Computed values

Compound & System & Theory & Deformation energy of the surface [eV] & Interaction energy of the deformed adsorbate and surface [eV] & Nonlocal dispersion term of the adsorption energy [eV] & Zero-point energy change on adsorption [eV] \\
\hline
atomic Cl adsorbed on bare α-quartz SiO2(0001), closed by siloxane bridges & areal density of adsorbates: 0.70 nm⁻² & r2SCAN+rVV10 & 0.01 & -0.23 & -0.09 & 0.01 \\